| compound | functional | remark | log10 of the forward rate constant in s⁻¹ (200 °C) | log10 of the forward rate constant in s⁻¹ (300 °C) | log10 of the forward rate constant in s⁻¹ (400 °C) | log10 of the backward rate constant in s⁻¹ (300 °C, per site at unit coverages) | log10 of the reaction probability per collision from the gas (300 °C) |
|---|---|---|---|---|---|---|---|
| the reaction SiF4* → SiF3* + F* on Si-terminated C54-TiSi2(111) | harmonic transition-state theory on rev-vdW-DF2 | this method missed its lab check on barriers; DFT didn't follow the whole path | 3.5 | 4.9 | 5.9 | 3.6 | -8.5 |